| Formula | System | Theory | Remark | Result |
|---|---|---|---|---|
| atomic Al adsorbed on Al/Rh-terminated RhAl(110) precovered with 15.8 Al per nm² | 1.01 nm² cell | rev-vdW-DF2 | the surface itself rearranges | minimum Al-Al bond length between adsorbate and surface 2.63 Å |
| AlCl3 adsorbed on Al-terminated θ-CuAl2(001) precovered with 1.1 iPr-amd per nm² | 1.83 nm² cell, iPr-amd: N,N'-diisopropylacetamidinate | rev-vdW-DF2 | - | minimum Al-Al bond length between adsorbate and surface 2.58 Å; d_min(Cl–Al), adsorbate Cl to surface Al 2.48 Å; length of the longest Al-Cl bond within the adsorbed species 2.28 Å |